| Compound | Symmetry | System | Method | Remark | Result |
|---|---|---|---|---|---|
| monoclinic SrMnF₅ | C2/c | S replacing F (S_F) (site 1 of 3), substituted fraction x = 1/20 | WC | not the ground state | net spin magnetic moment per cell 15 Bohr magnetons; maximum site-projected spin moment 3.630 Bohr magnetons |
| triclinic V₂O₃F₃ | P1 | Nb replacing vanadium (Nb_V) (site 1 of 4), substituted fraction x = 1/12 | SOGGA | - | net spin magnetic moment per cell 6 Bohr magnetons; maximum site-projected spin moment 0.920 Bohr magnetons |
| MgAl2Se4 | I-4 | neutral Mg vacancy, 35-atom cell | PBEsol+D3(BJ) | - | net spin magnetic moment per cell 2 Bohr magnetons; maximum site-projected spin moment 0.222 Bohr magnetons |
| monoclinic ordered MgSn₀.₅Si₀.₅N₂ | P2₁ | neutral Mg vacancy (V_Mg) (site 2 of 2), cell size N_atoms = 32 | PBEsol | - | net spin magnetic moment per cell 2 Bohr magnetons; maximum site-projected spin moment 0.340 Bohr magnetons |
| kesterite Cu₂ZnGeTe₄ | - | W replacing Cu (W_Cu) (site 2 of 2), substituted fraction x = 1/8 | SCAN+rVV10 | doubtful: the moment doesn't fit the electron count, so bands are partly filled on this k-mesh | net spin magnetic moment per cell 1.155 Bohr magnetons; maximum site-projected spin moment 0.955 Bohr magnetons |
| tetragonal Ra₂MgF₆ | I4/mmm | neutral F vacancy (V_F) (2-fold site), cell size N_atoms = 45 | BEEF-vdW | - | net spin magnetic moment per cell 1 Bohr magnetons; maximum site-projected spin moment 0.026 Bohr magnetons |
| antiperovskite Ti₃InN | - | Fe replacing In (Fe_In), substituted fraction x = 1/8 | PBEsol | doubtful: the moment doesn't fit the electron count, so bands are partly filled on this k-mesh | net spin magnetic moment per cell 2.879 Bohr magnetons; maximum site-projected spin moment 2.006 Bohr magnetons |
| rhombohedral Cd₅ZnTe₆ | R3 | Sb replacing Te (Sb_Te) (site 3 of 4), substituted fraction x = 1/12 | PBEsol+D3(BJ) | doubtful | net spin magnetic moment per cell 0.425 Bohr magnetons; maximum site-projected spin moment 0.142 Bohr magnetons |
| tetragonal AgZnPO₄ | I4̄ | Sn replacing P (Sn_P), substituted fraction x = 1/5 | vdW-DF-C09 | - | net spin magnetic moment per cell 0.989 Bohr magnetons; maximum site-projected spin moment 0.118 Bohr magnetons |
| trigonal Ba₂SnTe₃ | P3̄m1 | neutral Sn vacancy (V_Sn), cell size N_atoms = 24 | PBEsol | - | net spin magnetic moment per cell 1.94 Bohr magnetons; maximum site-projected spin moment 0.134 Bohr magnetons |
| tetragonal ordered Mg₀.₄Cd₀.₂Zn₀.₄O | I4̄m2 | Li replacing Cd (Li_Cd), substituted fraction x = 1/5 | PBEsol | doubtful | net spin magnetic moment per cell 0.262 Bohr magnetons; maximum site-projected spin moment 0.030 Bohr magnetons |
| tetragonal RbClF | I4/mmm | neutral Rb vacancy (V_Rb), cell size N_atoms = 30 | r2SCAN | - | net spin magnetic moment per cell 1 Bohr magnetons; maximum site-projected spin moment 0.074 Bohr magnetons |
| Zn8S3Se2Te3 | Pm | Sb substituting for Se (site 2 of 2), 1 in 4 | AM05 | doubtful | net spin magnetic moment per cell 0.334 Bohr magnetons; maximum site-projected spin moment 0.076 Bohr magnetons |
| cubic NbCo₄Cu | F4̄3m | Zn replacing Co (Zn_Co), substituted fraction x = 1/16 | optB88-vdW | doubtful | net spin magnetic moment per cell 9.125 Bohr magnetons |
| hexagonal La₃MnGaSe₇ | P6₃ | P replacing Se (P_Se) (site 2 of 3), substituted fraction x = 1/28 | SOGGA | not the ground state | net spin magnetic moment per cell 19 Bohr magnetons; maximum site-projected spin moment 4.144 Bohr magnetons |
| orthorhombic Sc₂S₃ | Fddd | Li replacing Sc (Li_Sc) (site 1 of 2), substituted fraction x = 1/16 | PBEsol | doubtful: the moment doesn't fit the electron count, so bands are partly filled on this k-mesh | net spin magnetic moment per cell 0.601 Bohr magnetons; maximum site-projected spin moment 0.087 Bohr magnetons |
| rorisite (CaFCl) | P4/nmm | Se replacing Cl (Se_Cl), +1.2% (001) epitaxial strain, dopant fraction 1/8 | r2SCAN | - | net spin magnetic moment per cell 1 Bohr magnetons; maximum site-projected spin moment 0.627 Bohr magnetons |
| monoclinic SrCuCrS₃ | P2₁/m | F replacing S (F_S) (next to 3 Cr), F doping level: 16.7% | r2SCAN+rVV10 | - | net spin magnetic moment per cell 7 Bohr magnetons; maximum site-projected spin moment 3.320 Bohr magnetons |
| monoclinic ScInGaN₃ | Cc | neutral Sc vacancy (V_Sc), cell size N_atoms = 36 | r2SCAN+rVV10 | - | net spin magnetic moment per cell 3 Bohr magnetons; maximum site-projected spin moment 0.671 Bohr magnetons |
| Ca2Nb2O7 | Fd-3m | K substituting for Ca, 1 in 8 | r2SCAN | - | net spin magnetic moment per cell 1 Bohr magnetons; maximum site-projected spin moment 0.447 Bohr magnetons |
| rhombohedral YNiO₃ | R3̄c | neutral Y vacancy (V_Y), cell size N_atoms = 40 | HSE12s | - | net spin magnetic moment per cell 5 Bohr magnetons; maximum site-projected spin moment 1.373 Bohr magnetons |
| rhombohedral CaBi₂ZrO₆ | R3 | neutral Zr antisite on the Bi site (Zr_Bi) (site 2 of 2), cell size N_atoms = 30 | mBEEF | - | net spin magnetic moment per cell 1 Bohr magnetons |
| hexagonal La₄MnOS₆ | P6₃mc | F replacing O (F_O), substituted fraction x = 1/4 | BEEF-vdW | not the ground state | net spin magnetic moment per cell 19 Bohr magnetons; maximum site-projected spin moment 4.183 Bohr magnetons |
| rhombohedral Li₂AgInCl₆ | R3 | Sn replacing In (Sn_In), substituted fraction x = 1/4 | PBEsol | - | net spin magnetic moment per cell 1 Bohr magnetons; maximum site-projected spin moment 0.245 Bohr magnetons |